Calculated properties

monoclinic ordered Li5GaSe0.25S3.75 in Cm, monoclinic; HSEsol; calculated widest gap in the density of states around E_F 3.764 eV; calculated E_gap (HOMO-LUMO) 3.764 eV
orthorhombic ordered Na0.125Li0.875O in Imm2, orthorhombic; LDA (remark: doubtful: it includes the strain energy of another functional's geometry); heat of formation -1.6 eV atom⁻¹
tetragonal Ba1 Ni2 Sb1 Sn1 in P4/nmm, tetragonal, neutral point defect Vac_Ba, 30-atom cell, chemical potentials of the pure elements; r2SCAN+SOC (remark: doubtful: it includes the strain energy of another functional's geometry); ΔE_f 3.7 eV
CdHgZn2Te3Se in Pm; GAM; bulk elastic modulus 32 GPa
pyrochlore Ca2Ta2O7, point defect Sb_Ca, 1 of 8 replaced; optB88-vdW; net spin magnetization integrated over the cell 0.984 Bohr magnetons; maximum atom-resolved spin moment 0.134 Bohr magnetons
NbMoCo5Pt in P1; r²SCAN; N(E) within ~0.4 eV of E_F 0.654 states/eV per atom; degree of spin polarisation around E_F -10.63 %; maximum atom-resolved spin moment 1.203 Bohr magnetons
monoclinic ordered Sn0.25Ge0.5Si0.25O2 in P2/m, monoclinic, point defect In_Ge, 1 of 8 replaced; GGA-PBEsol; calculated widest gap in the density of states around E_F 1.757 eV; calculated E_gap (HOMO-LUMO) 0.000 eV
tetragonal Mg4 O5 V1 in I4/m, tetragonal, (001)-oriented surface, t_film = 8.5 Å; GGA-PBEsol (remark: not the ground state); net magnetization 0.3 μ_B/atom
Pb7Ga2 in P-31m; r²SCAN; heat of formation 0.1 eV atom⁻¹
tetragonal Cu3 Sn1 in I4/mmm, tetragonal; HSE; N(E) within ~0.4 eV of E_F 0.213 states/eV per atom
monoclinic Ge1 N1 Sr2 Zn1 in P21/m, monoclinic; GGA-PBEsol; calculated bandgap energy 0.0 eV
spinel TiS2, point defect Cu_Ti, x_Cu = 12.5%; GGA-PBEsol; lattice parameter a 9.601 angstrom; average nearest-neighbor distance at the 6-coordinate dopant site 2.376 angstrom; change in average atomic volume -0.499 %
ordered MoSe1.5Te0.5, neutral point defect Vac_Te in a sheet, 36 atoms per supercell; GGA-PBEsol (remark: doubtful); ionization potential (IP) 5.4 eV
trigonal Li2 N2 Ti1 in P-3m1, trigonal, (11-20)-oriented surface, t_film = 4.6 Å; HSE12s; calculated lowest direct band-gap energy E_dir 2.188 eV
Si2CGe in Pmc21, neutral Ge-on-Si antisite (site 3 of 4), 32-atom cell, from the pure elements; LDA (remark: doubtful: it includes the strain energy of another functional's geometry); ΔE_f 0.3 eV
trigonal Hf2 S2 Se4 Ta1 in P3m1, trigonal, neutral point defect Vac_Se (site 4 of 4), 36 atoms per supercell; r2SCAN+rVV10+SOC; N(E) within ~0.4 eV of E_F 0.202 states/eV per atom